clean Ge(100)-p(2×2) with buckled dimers, Ga atom (in C2H6Ga; bonded to 2 C, and to Ge of the surface) of reacted GaMe3 (split into C2H6Ga (on Ge) and CH3 (on Ge)), coverage 0.78 per nm² / HSE06 ΔSCF on r2SCAN+rVV10 geometries (remark: its lab check passed, but had no case like this; its calibration, in a metal, may not carry over; other products may be lower) / Ga 2p3/2 binding energy (referenced to the vacuum level of the adsorbate-free surface, calibrated to one measured line): 1121.80 eV